Computed values

When a free-standing 2D crystal of As<sub>4</sub>Se<sub>3</sub>S<sub>3</sub> is calculated with LDA (remark: doubtful: it includes the strain energy of another functional's geometry), the enthalpy of mixing from the two-dimensional end members As<sub>2</sub>Se<sub>3</sub> and As<sub>2</sub>S<sub>3</sub> of the same structure type is 2.056 meV atom⁻¹.